Calculated properties

## a-InGaZnO₄ (cooling rate 3 K/ps), O atom (neighbours Ga at 1.81 Å (which has 4 O), Zn at 1.90 Å (4 O), In at 2.08 Å (4 O); 2.91 Å from the defect) at interstitial H (charge -1; as H on metal; nearest metals In at 1.8 Å, Ga at 2.7 Å, Zn at 2.9 Å, Ga at 2.9 Å and In at 2.9 Å)
r2SCAN meta-GGA results
remark: not checked against measurements; a learned potential made the glass; usually not the lowest form at this charge; includes a lasting rearrangement of the glass; without the cell's charged background, about 0.2 eV higher per unit of positive charge; with the core hole its sign may differ
initial-state ΔBE(O 1s) vs. the O mean in the defect-free film: -0.07 eV
ΔEB(O 1s, initial state) with respect to the same site in the defect-free cell: 0.29 eV

## amorphous SiO₂ (densified), one NO molecule, lowest-energy site in one cell, centered 2.51 Å from the nearest atom of the pristine glass, shortest contact N–O 2.57 Å
r2SCAN+rVV10 results
remark: not checked against measurements; the glass is a bond-switching model; the search can miss sites where the gas takes an electron or reacts
solution energy E_sol (gas-phase reference, negative = bound): 0.02 eV
ΔZPE of dissolution: 0.05 eV

## unmodified HfO₂(001) in the monoclinic phase, ordered monolayer of the phosphonic acid C12H11O3P (R-PO(OH)2 → RPO3H* + H*, R = biphenyl-4-yl, H* on a surface anion)
r2SCAN+rVV10 on rev-vdW-DF2 geometries results
remark: this kind of calculation missed its lab check; at one density or more, includes a rearrangement of the surface; at one density or more, protons moved, so the layer isn't quite the equation's product
surface density that minimises the energy per molecule, of the two values 2.53 and 3.79: 2.53 molecules/nm²

## the reaction Ru(CH2CHCHCH2)(CO)3(g) + 11/2 O2(g) → Ru(s) + 4 CO2(g) + 3 CO(g) + 3 H2O(g)
CCSD(T) with measured sublimation enthalpies results
enthalpy of reaction at 298 K: -23.39 eV